DFT results

Within r²SCAN+U, Ba<sub>4</sub>Ag<sub>2</sub>Mn<sub>2</sub>O<sub>2</sub>(AsO<sub>3</sub>)(AsO<sub>4</sub>)<sub>3</sub> (P1) is found to have a NN As–O separation of 1.68 Å, a NN Mn–O separation of 1.87 Å, a NN Ag–O separation of 2.12 Å and a NN Ba–O separation of 2.61 Å. Within r²SCAN+rVV10, Ba4US6 (R-3c) is found to have a net magnetization of 0.0 Bohr magnetons per atom.